Relaxed structures from a DFT study of the reaction CH3CH(CH3)OH* → CH3C(CH3)OH* + H* on Mo(110) precovered with 4.5 N(CH3)2 per nm²

They can include metastable forms and reference structures, such as a clean host or a free molecule. Learned potentials proposed many of the starting structures, and made any amorphous part.

A slab (C10H30Mo64N5), relaxed in rev-vdW-DF2 with the first 32 atoms held:
109
Lattice="10.9074 0 0 -3.6358 10.2836 0 0 0 25" pbc="T T F"
Mo 0 0 6
Mo 2.727 0 6
Mo 5.454 0 6
Mo 8.181 0 6
Mo -0.909 2.571 6
Mo 1.818 2.571 6
Mo 4.545 2.571 6
Mo 7.272 2.571 6
Mo -1.818 5.142 6
Mo 0.909 5.142 6
Mo 3.636 5.142 6
Mo 6.363 5.142 6
Mo -2.727 7.713 6
Mo 0 7.713 6
Mo 2.727 7.713 6
Mo 5.454 7.713 6
Mo 0.909 1.285 8.226
Mo 3.636 1.285 8.226
Mo 6.363 1.285 8.226
Mo 9.089 1.285 8.226
Mo 0 3.856 8.226
Mo 2.727 3.856 8.226
Mo 5.454 3.856 8.226
Mo 8.181 3.856 8.226
Mo -0.909 6.427 8.226
Mo 1.818 6.427 8.226
Mo 4.545 6.427 8.226
Mo 7.272 6.427 8.226
Mo -1.818 8.998 8.226
Mo 0.909 8.998 8.226
Mo 3.636 8.998 8.226
Mo 6.363 8.998 8.226
Mo 1.789 2.586 10.45
Mo 7.256 2.585 10.445
Mo -1.803 5.127 10.446
Mo 3.664 5.127 10.45
Mo 4.509 2.602 10.486
Mo 9.964 2.596 10.472
Mo 0.944 5.111 10.486
Mo 6.396 5.116 10.473
Mo -0.023 7.727 10.459
Mo 2.698 7.742 10.481
Mo 5.448 7.728 10.451
Mo 8.165 7.72 10.456
Mo -3.63 10.268 10.451
Mo -0.881 10.254 10.481
Mo 1.84 10.269 10.459
Mo 4.56 10.277 10.457
Mo 0.921 1.265 12.537
Mo 3.632 1.288 12.53
Mo 6.346 1.286 12.528
Mo 9.076 1.273 12.542
Mo -0.894 6.427 12.528
Mo 1.82 6.425 12.53
Mo 4.532 6.448 12.538
Mo 7.284 6.441 12.542
Mo 6.363 8.998 12.615
Mo 5.453 3.828 12.684
Mo 0 3.886 12.684
Mo -1.835 9.045 12.697
Mo 3.652 8.953 12.698
Mo 2.726 3.856 12.896
Mo 8.181 3.856 12.868
Mo 0.909 8.998 12.901
N 1.163 3.619 14.505
N 4.287 4.096 14.505
N -0.651 8.812 14.508
N 2.468 9.187 14.507
H 1.151 1.446 14.635
H 4.296 6.27 14.634
H 6.279 1.066 14.664
H -0.832 6.651 14.664
N 8.177 3.86 14.895
H 3.103 0.569 15.043
H 2.347 7.147 15.044
H 4.313 2.056 15.057
H 1.137 5.66 15.055
H 8.671 1.817 15.159
H 7.681 5.904 15.155
C 6.317 0.132 15.271
C 1.046 2.366 15.255
C 4.401 5.349 15.253
C -0.866 7.584 15.273
C 4.449 3.042 15.515
C 1 4.674 15.514
C 2.566 8.116 15.507
C -0.75 9.883 15.506
C 8.385 2.704 15.747
C 7.969 5.018 15.745
H 7.308 0.108 15.76
H 0.073 2.296 15.765
H 5.373 5.421 15.767
H -1.856 7.61 15.761
H 3.584 8.073 15.944
H -1.768 9.925 15.944
H 1.842 2.276 16.018
H 5.459 3.076 15.967
H -0.012 4.642 15.963
H 3.603 5.439 16.015
H 5.545 0.27 16.054
H -0.093 7.444 16.055
H 7.473 2.46 16.331
H 3.716 3.168 16.336
H 1.73 4.548 16.339
H 8.88 5.264 16.328
H 1.852 8.289 16.336
H -0.036 9.712 16.336
H 9.185 2.904 16.489
H 7.169 4.82 16.488
